Formula  Space group  Case  Theory  Theoretical band-gap energy [eV]  observed
Cd5SnS5Te  #156  -  PBEsol  0.00  -
LiZnSbO4  I-4  -  r2SCANh  3.43  -
ScTa5  #189  -  WC  0.00  -
AlB2-type YSi2  -  [0001] axis strained by +1.6%, remaining dimensions unchanged  LDA  0.00  unstrained YSi2 (phase not stated): band gap 0 eV (metallic, no gap)